* cubic BiRhS (P2₁3), S-site N (NS): r2SCAN with HSE06 band edges ZPL (e⁻ capture at q = 0) 0.47 eV, relaxation energy for electron capture in charge state 0 0.40 eV, mean phonon energy E_ph for capture of an electron by the 0 charge state 22 meV, lower bound on the HR factor for electron capture at charge 0 18.3, classical energy barrier to non-radiative electron capture by the defect in charge state 0 0.00 eV
* 4H-silicon carbide (P6₃mc), antisite Si on the C sublattice paired with Si-site Al (SiC–AlSi): r2SCAN lowest obtained energy ΔE_min at 3.15 Å defect spacing and charge -1, measured from the closest-pair configuration -0.62 eV, lowest obtained energy ΔE_min at 3.61 Å defect spacing and charge -1, measured from the closest-pair configuration -0.49 eV, lowest obtained energy ΔE_min at 4.4 Å defect spacing and charge -1, measured from the closest-pair configuration -0.41 eV